Calculated properties

* defect chalcopyrite CdIn₂Te₄: r²SCAN+rVV10 density 5.73 g/cm³, energy above competing phases -20 meV/atom, cohesive energy 2.85 eV/atom; vs experimental value: density = 5.9 g/cm³ (defect chalcopyrite)
* Na2SnSe3 (Cc): r²SCAN+rVV10 density 4.12 g/cm³, energy above competing phases 22 meV/atom, cohesive energy 3.21 eV/atom; vs experimental value: Na2SnSe3 (monoclinic): density = 3.92 g/cm³ (experimental density)
* Ba₂Ca₃Si₇ (P6̄2m): r2SCAN density 3.31 g/cm³, energy above competing phases 3 meV/atom, cohesive energy 4.11 eV/atom, states at Fermi level 0.24 per eV per atom
* Rb₂SnBr₅Cl (I4mm): r²SCAN+rVV10 density 4.14 g/cm³, energy above competing phases 3 meV/atom, cohesive energy 2.98 eV/atom
* Cs2SiN2 (C2/m): r²SCAN+rVV10 density 4.71 g/cm³, energy above competing phases -26 meV/atom, cohesive energy 3.90 eV/atom
* Mg₃Fe₂SnS₈ (R3̄m): r2SCAN density 3.32 g/cm³, energy above competing phases 61 meV/atom, cohesive energy 3.91 eV/atom
* YBC (Cmcm): rev-vdW-DF2 density 4.83 g/cm³, energy above competing phases 48 meV/atom, states at Fermi level 0.19 per eV per atom
* NiAs-type MoN: r2SCAN density 9.17 g/cm³, cohesive energy 5.69 eV/atom, states at Fermi level 0.45 per eV per atom; vs experimental value: MoN (hexagonal): density = 9.2 g/cm³ (298 K)